| Formula | Case | Theory | Remark | Result |
|---|---|---|---|---|
| iPrOH adsorbed on bare NiAl(110) | coverage 1.08 per nm², intact | r²SCAN+rVV10 | - | surface preparation energy (distortion to the adsorption geometry) 0.07 eV; ΔE$_{def}$ of the adsorbate 0.11 eV; E$_{int}$ between the deformed adsorbate and surface -1.12 eV; nonlocal dispersion component of E$_{ads}$ -0.29 eV |
| ZrCp(NMe2)3 adsorbed on α-cristobalite SiO2(101) with 2.4 OSiMe3 and 2.4 OH per nm² | not dissociated, surface concentration 0.61E14 cm-2 | r²SCAN+rVV10 | distant slab atoms move, so it may depend on the cell's size; one of several forms of this termination | surface preparation energy (distortion to the adsorption geometry) 0.06 eV; ΔE$_{def}$ of the adsorbate 0.04 eV; E$_{int}$ between the deformed adsorbate and surface -0.86 eV; nonlocal dispersion component of E$_{ads}$ -0.65 eV |
| BuPO3H2 adsorbed on bare monoclinic WO3(001) | not dissociated, surface concentration 0.92E14 cm-2 | r²SCAN+rVV10 | - | surface preparation energy (distortion to the adsorption geometry) 0.52 eV; ΔE$_{def}$ of the adsorbate 0.24 eV; E$_{int}$ between the deformed adsorbate and surface -3.23 eV; nonlocal dispersion component of E$_{ads}$ -0.63 eV |
| AlMe2Cl adsorbed on bare β-Mo2N(001) | not dissociated, surface concentration 0.69E14 cm-2 | r²SCAN+rVV10 | the surface is metastable, as it has a lower form | surface preparation energy (distortion to the adsorption geometry) 0.35 eV; ΔE$_{def}$ of the adsorbate 1.17 eV; E$_{int}$ between the deformed adsorbate and surface -4.29 eV; nonlocal dispersion component of E$_{ads}$ -0.58 eV |
| Al(acac)3 adsorbed on bare Cu(111) | coverage 0.67 per nm², intact | r²SCAN+rVV10 | - | surface preparation energy (distortion to the adsorption geometry) 0.08 eV; ΔE$_{def}$ of the adsorbate 0.67 eV; E$_{int}$ between the deformed adsorbate and surface -1.87 eV; nonlocal dispersion component of E$_{ads}$ -1.17 eV |
| 2,2,6,6-tetramethyl-3,5-heptanedione (enol) adsorbed on bare Mo(110) | not dissociated, surface concentration 0.65E14 cm-2 | r²SCAN+rVV10 | - | surface preparation energy (distortion to the adsorption geometry) 0.39 eV; ΔE$_{def}$ of the adsorbate 4.15 eV; E$_{int}$ between the deformed adsorbate and surface -7.71 eV; nonlocal dispersion component of E$_{ads}$ -1.16 eV |
| EtCOOH adsorbed on Si(100)-(2×1), with one H on each dimer atom | coverage 0.85 per nm², intact | r²SCAN+rVV10 | at best metastable, as a reacted form is lower in r2SCAN+rVV10 | surface preparation energy (distortion to the adsorption geometry) 0.01 eV; ΔE$_{def}$ of the adsorbate 0.03 eV; E$_{int}$ between the deformed adsorbate and surface -0.40 eV; nonlocal dispersion component of E$_{ads}$ -0.24 eV |
| HBr adsorbed on an amorphous Al$_{2}$O$_{3}$ surface carrying 7.2 F per nm² | not dissociated, surface concentration 0.90E14 cm-2 | r²SCAN+rVV10 | one small patch, and a learned potential made the glass; the surface is metastable, as it has a lower form; a bond of the surface opens | surface preparation energy (distortion to the adsorption geometry) 0.52 eV; ΔE$_{def}$ of the adsorbate 0.06 eV; E$_{int}$ between the deformed adsorbate and surface -1.22 eV; nonlocal dispersion component of E$_{ads}$ -0.13 eV; change in zero-point energy upon adsorption 0.05 eV; harmonic wavenumber of the highest-frequency adsorbate mode 1849 cm^-1 |
| BuPO3H2 adsorbed on W(110), with half a layer of O in threefold hollows (2×1) | not dissociated, surface concentration 0.59E14 cm-2 | r²SCAN+rVV10 | - | surface preparation energy (distortion to the adsorption geometry) 0.19 eV; ΔE$_{def}$ of the adsorbate 0.55 eV; E$_{int}$ between the deformed adsorbate and surface -2.95 eV; nonlocal dispersion component of E$_{ads}$ -0.71 eV |
| GaMe3 adsorbed on bare monoclinic HfO2(-111) | not dissociated, surface concentration 0.76E14 cm-2 | r²SCAN+rVV10 | - | surface preparation energy (distortion to the adsorption geometry) 0.37 eV; ΔE$_{def}$ of the adsorbate 0.66 eV; E$_{int}$ between the deformed adsorbate and surface -2.63 eV; nonlocal dispersion component of E$_{ads}$ -0.43 eV |
| trifluoroacetylacetone (enol) adsorbed on Ru(0001), with a full layer of H in fcc hollows | not dissociated, surface concentration 0.99E14 cm-2 | r²SCAN+rVV10 | - | surface preparation energy (distortion to the adsorption geometry) 0.00 eV; ΔE$_{def}$ of the adsorbate 0.01 eV; E$_{int}$ between the deformed adsorbate and surface -0.67 eV; nonlocal dispersion component of E$_{ads}$ -0.52 eV |
| CF$_{3}$COOH adsorbed on Ir(111)-(2×2)-O with 0.25 ML O in fcc hollows | not dissociated, surface concentration 0.98E14 cm-2 | r²SCAN+rVV10 | at best metastable, as a reacted form is lower in r2SCAN+rVV10; a bond of the surface opens | surface preparation energy (distortion to the adsorption geometry) 2.16 eV; ΔE$_{def}$ of the adsorbate 3.66 eV; E$_{int}$ between the deformed adsorbate and surface -7.02 eV; nonlocal dispersion component of E$_{ads}$ -0.45 eV |